Compound	Space group	System	Functional	Remark	Result
ZrCl4 adsorbed on a free monolayer of MoS2, with one top S in 16 missing	-	coverage 0.72 per nm², intact	r²SCAN+rVV10	-	min. nonbonded d(Zr···S), Zr in adsorbate, S in surface 3.61 Å; maximum change in Zr–Cl bond length upon adsorption 0.012 Å
quartz (SiO2)	P3_221, no. 154	Pt_{Si}, M_tot = 2 μ_B at q = 0, M_tot = 1 μ_B at q = -1	HISS	such values missed their lab check	emission linewidth at 0 K for electron capture by the 0 charge state 0.54 eV; FWHM at 0 K of the luminescence from hole capture by a centre of charge -1 0.54 eV
baddeleyite-type HfO2	-	Nb_{Hf}-H_{i}, charge +1, C1 symmetry, atom: the defect's H, with 1 O and 1 Nb as neighbours	r2SCAN meta-GGA	-	Einstein wavenumber ν̃_E in the stiffest direction with the remaining atoms held fixed 3350 cm⁻¹; single-atom vibrational frequency along the axis of intermediate stiffness with all other atoms frozen 937 cm⁻¹; single-atom vibrational frequency in the softest direction with all other atoms frozen 774 cm⁻¹
free-standing (111) slab of polar orthorhombic (Pca21) ZrO2 with 4 cation layers	-	polar along c, added OH⁻/H⁺ ion pairs at 1 per 46 Å² cell, anion on the positive face and cation on the negative	r²SCAN+rVV10	not checked against measurements	average Bader charge per cation in cation layer 1 from the P+ surface 2.66 e; average Bader charge per cation in cation layer 2 from the P+ surface 2.68 e; average Bader charge per cation in cation layer 3 from the P+ surface 2.69 e; average Bader charge per cation in cation layer 4 from the P+ surface 2.66 e
bixbyite In2O3	-	Ba_{In}, 8a site, CN = 6 (O), d_avg = 2.18 Å	DD-RSH-CAM	-	closest barium–oxygen distance, charge state +3 2.41 Å; barium displacement from the lattice site in the +3 charge state 1.00 Å; closest barium–oxygen distance, charge state +1 2.46 Å; barium displacement from the lattice site in the +1 charge state 0.08 Å; closest barium–oxygen distance, charge state 0 2.50 Å; barium displacement from the lattice site in the 0 charge state 0.10 Å
BN	F-43m, no. 216	C_{B}-H_{i}, charge 0, atom: N with 1 C at 1.48 Å and 3 B at 1.53 to 1.60 Å, 1.5 Å from the defect	r2SCAN meta-GGA	-	QTAIM atomic charge of N in the ground state -1.84 e; shift in the QTAIM atomic charge of N from its value in the defect-free crystal 0.35 e
BAs	F-43m, no. 216	1/6[11-2](111) slip, glide set, free-electron concentration of 10×10²⁰ cm⁻³	r2SCAN meta-GGA	not checked against measurements	unstable stacking fault energy γ_usf with relaxation only normal to the slip plane 2441 mJ/m²; normalized displacement at the GSFE curve maximum, with atoms relaxed only normal to the fault plane 0.5; theoretical shear strength from the maximum slope of the γ-surface slip path, with relaxation only perpendicular to the slip plane 43.03 GPa; γ-surface energy at the full slip vector, atoms relaxed only perpendicular to the slip plane 74.7 mJ/m²
bulk Cu crystal	Fm-3m	etch reaction Cu(s) + Hhfac(g) → Cu(hfac)(g) + 0.5 H2(g)	RPBE//r²SCAN+rVV10	only r2SCAN+rVV10 has a lab check's verdict	ΔE_rxn per atom removed (overall reaction) 1.74 eV
bare Mo(110)	-	reaction Mo(PhEt)2 → Mo(PhEt)* + PhEt* (Mo(PhEt)2 = bis(ethylbenzene)molybdenum) at a full inhibitor layer of 3-hexyne (bound by hexyne → C6H9* + ½ H2; 3.3 per nm²), 1.54 nm² cell, gas at 10 Pa	transition-state theory on r²SCAN+rVV10	not checked against measurements; a structure isn't fully relaxed; a surface atom is drawn up, over an unknown barrier; from a constrained structure, not a true saddle; its electronic state is in doubt; the final products' energy is unknown; the inhibitors move aside, over an unknown barrier; with estimated vibrations	log10 of the net rate per site in s⁻¹ at 150 °C, ignoring competing reactions -94.0; log10 of the net rate per site in s⁻¹ at 250 °C, ignoring competing reactions -76.2; log10 of the net rate per site in s⁻¹ at 350 °C, ignoring competing reactions -64.1
As2Se3	C2/m, no. 12	Ti_{i}	r²SCAN+rVV10 with HSE06 band edges	a lower state may be missing; the guest may have taken a host atom's site; less sure for a partly filled d or f shell; a charge may not be stable; this method missed its lab check	(4+/3+) transition level above the valence band 0.36 eV; (4+/3+) transition level below the conduction band 0.70 eV; (3+/2+) triple donor level above the valence band 0.38 eV; (3+/2+) triple donor level below the conduction band 0.68 eV
reaction Ru(CH3)Cp(CO)2* + H* → RuCp(CO)2* + CH4* on Ru(0001)	-	-	optB88-vdW//rev-vdW-DF2	the same calculation in rev-vdW-DF2 missed its lab check; the path may rise further; only an estimate, as no saddle converged	activation energy relative to the separately adsorbed reactants 1.21 eV
CH3N adsorbed on N-terminated ε-TaN(10-11)	-	-	RPBE//rev-vdW-DF2	the same calculation in rev-vdW-DF2 missed its lab check	formation energy referenced to gas-phase CH4, NH3 and H2 -0.02 eV
interstitial H in amorphous Ga-Zn oxide (Ga:Zn = 1:1)	-	162-atom sample no. 1	HISS + transition-state theory with r²SCAN prefactors	a learned potential made the glass; the activation energy is too high, to judge by measurements	Ea(D) of the defect (q = +1, 100–400 °C) 1.50 eV; Arrhenius pre-exponential of the diffusivity as log10(D0 in cm²/s), q = +1, T = 100–400 °C -0.3
surface reaction CHCNC_ads → CHC_ads + CN_ads at the Al/Ir-terminated (110) surface of IrAl	-	-	rev-vdW-DF2	-	N-C bond length in the transition state (breaking bond) 1.94 Å; TS imaginary mode frequency with a frozen slab (absolute value) 365 cm⁻¹; Bader charge on the adsorbate in the transition state (net) -1.28 e; zero-point energy correction to the forward activation energy -0.05 eV
an O vacancy in amorphous Ga-Zn oxide (Ga:Zn = 2:1)	-	168-atom sample no. 7	HSE06 (relaxed in HSE06)	a learned potential made the glass; not checked against measurements; the RPA puts such levels lower in energy; corrected for the glass's own relaxation	EC − ε(+2/0) with each charge state at its lowest-energy site 0.03 eV
amorphous In-Zn oxide (In:Zn = 1:1)	-	O atom (bonded to 1 In and 2 Zn; to 2 In and 3 Zn without the defect; 1.60 Å from the defect) at interstitial H (charge -1; as a hydroxyl; nearest metals Zn at 2.3 Å, In at 2.5 Å, In at 2.6 Å, In at 2.8 Å and In at 2.8 Å)	HSE06 on r²SCAN geometries	such values missed their lab check; a learned potential made the glass; metals trap two of the electrons, and in HSE06 such forms are almost never as stable as charge +1; includes a lasting rearrangement of the glass; the sign means little, as η is near 1	¹⁷O NMR quadrupolar coupling parameter C_Q -4.25 MHz